Calculated properties

With DFT (r2SCAN), we obtain for a neutral Fe vacancy in FeSeS (P2$_{1}$/c, monoclinic) (relative to the pure elements, supercell of 24 atoms) a formation enthalpy of 2.40 eV. With DFT-PBEsol, we obtain for a neutral Pt-on-Te antisite in PtSeTe (P2$_{1}$/m, monoclinic) (relative to the pure elements, supercell of 24 atoms) a formation enthalpy of 1.06 eV. With PET-OMAD-S (machine-learned potential), we obtain for a neutral Ta-on-Nb antisite in WNb$_{2}$TaS$_{8}$ (Imm2, orthorhombic) (relative to the pure elements, supercell of 24 atoms) (remark: doubtful: it includes the strain energy of another functional's geometry) a formation enthalpy of 0.04 eV. Calculations on a neutral W vacancy (site 1 of 2) in W$_{3}$Zr$_{3}$N$_{4}$ (C2, monoclinic) (relative to the pure elements, supercell of 30 atoms) with r2SCAN+SOC (remark: doubtful: it includes the strain energy of another functional's geometry) yield a formation enthalpy of 0.45 eV. Calculations on a neutral Sc vacancy in Sc$_{3}$Y$_{3}$MgSe$_{8}$ (R$\bar{3}$m, rhombohedral) (relative to the pure elements, supercell of 30 atoms) with DFT-PBEsol yield a formation enthalpy of 1.78 eV. With DFT (LDA), we obtain for a neutral Al vacancy (4-fold site) in Al$_{3}$Zn$_{4}$AgY$_{2}$ (P$\bar{4}$m2, tetragonal) (relative to the pure elements, supercell of 30 atoms) (remark: doubtful: it includes the strain energy of another functional's geometry) a formation enthalpy of 1.83 eV. Calculations on a neutral P vacancy in Al$_{6}$PAs$_{3}$Sb$_{2}$ (P3m1, trigonal) (relative to the pure elements, supercell of 48 atoms) with MACE-MPA-0 (machine-learned potential) yield a formation enthalpy of 2.90 eV. With DFT (LDA), we obtain for a neutral W vacancy (next to 6 Se) in W$_{2}$Ta$_{2}$SSe$_{7}$ (P3m1, trigonal) (relative to the pure elements, supercell of 48 atoms) (remark: doubtful: it includes the strain energy of another functional's geometry) a formation enthalpy of 4.80 eV. Calculations on a neutral N vacancy in HfZrN2 (Pmmn) (32-atom cell, from the pure elements) with r2SCAN+D3(BJ) yield a formation enthalpy of 3.88 eV. With hybrid DFT (HSE06), we obtain for a neutral N vacancy (next to 3 Sc and 3 Y) in InSc$_{2}$Y$_{3}$N$_{6}$ (P$\bar{3}$m1, trigonal) (relative to the pure elements, supercell of 48 atoms) (remark: doubtful: it includes the strain energy of another functional's geometry) a formation enthalpy of 3.64 eV. With OFR2, we obtain for a neutral Bi vacancy in Hf$_{6}$SiBi$_{2}$ (P31m, trigonal) (relative to the pure elements, supercell of 27 atoms) (remark: doubtful: it includes the strain energy of another functional's geometry) a formation enthalpy of 3.22 eV. With DFT-PBEsol, we obtain for a neutral Ge vacancy (next to 4 Ge) in Ge$_{2}$C (P2$_{1}$, monoclinic) (supercell of 24 atoms, under germanium-rich conditions) a formation enthalpy of 0.25 eV.